[r²SCAN+D3(BJ)] ReMo₂TaS₈ (space group Pmm2), -0.5% (010) biaxial strain: lattice constant a = 3.220 Å, lattice constant b = 11.97 Å, lattice constant c = 5.530 Å, density = 6.352 g/cm³, mean distance to the nearest neighbour = 2.398 Å, shortest distance from S to its first shell of neighbours = 2.378 Å